DFT results

1. Ti$_{6}$Pd$_{7}$Al$_{16}$ (space group Fm$\bar{3}$m, no. 225): r²SCAN N(E$_{F}$) 0.27 per eV per atom
2. Zr$_{2}$RuRh (space group P4/mmm, no. 123): r²SCAN N(E$_{F}$) 0.69 per eV per atom